Simulation summary

strained cells' stresses (r2SCAN) run on Sn₄AlGaRb₂ (P2₁, No. 4) finished: longitudinal elastic constant supplied to AMSET = 73 GPa
r2SCAN+rVV10 run on ReCsO₄ (Pnma, No. 62) finished: formation energy per atom = -2.07 eV per atom; vs observed: formation enthalpy -1076 kJ/mol (298 K)
r²SCAN run on Zn2AlTaN4 (Pc) finished: largest principal value of the r2SCAN BTE lattice thermal conductivity tensor at 300 K = 40.13 W/(m K)
r2SCAN+rVV10, from the optical spectrum run on MgZr2N3 (P-3m1) finished: Drude plasma frequency = 4.42 eV
r²SCAN run on Ti7O9N2 (C2/m) finished: total magnetic moment per atom = 0.00 μB/atom
r²SCAN run on Cu₂₁OTe₁₆ (Pm, No. 6) finished: hyperbolic window width ΔE = 0.00 eV, CIELAB chroma C*ab = 12, lightness L* = 54, a* (CIE 1976 L*a*b*) = 4, colour coordinate b* = -11, minimum principal-axis plasma energy ħω_p,min = 1.58 eV
r²SCAN run on Cu2CdGeSe3S (Cm) finished: bulk modulus B0 = 67 GPa
Boltzmann equation in PET-MAD, on a structure that the potential relaxed and DFT didn't run on Be7SiN6 (Cm), temperature: 300 finished: average lattice thermal conductivity at 300 K from the Boltzmann transport equation with a machine-learned potential = 21.14 W/(m K), MLIP-BTE lattice thermal conductivity κL in the best-conducting direction at 300 K = 23.81 W/(m K), Boltzmann-transport lattice thermal conductivity κl along the poorest-conducting direction at 300 K from a machine-learned force field = 17.86 W/(m K), lattice thermal conductivity anisotropy ratio κ_max/κ_min at 300 K (BTE, machine-learned potential) = 1.33, average isotopically pure lattice thermal conductivity at 300 K (BTE, machine-learning potential) = 21.18 W/(m K), average phonon broadening relative to mode frequency at 300 K from the BTE with a machine-learning force field = 1.01 %
r2SCAN+U run on Lu4Pt3GeO14 (R-3m), no spin finished: formation energy per atom = -2.46 eV per atom
r2SCAN+U run on V₃Ir₂CrO₁₂ (Imm2, No. 44) finished: ρ = 5.97 g/cc, energy relative to competing phases = 48 meV atom⁻¹
r²SCAN run on Al₃Pd₄Mg(100) surface (I4/mmm, No. 139) finished: γ_surf = 1.32 J m⁻²
r²SCAN run on Ag2AuSn5P6 (P-3m1) finished: modulus of rigidity (G) = 29 GPa, Young's modulus E = 78 GPa